{"compound": "yttrium scandium indium nitride Y2Sc3In3N8", "space_group": "Pmm2", "method": "PET-OMat-S (machine-learned potential)", "volume [Å³/atom]": 12.9}
{"compound": "intermetallic Ir4Pd", "space_group": "C2/m", "method": "PET-OMat-S (machine-learned potential)", "volume [Å³/atom]": 14.6}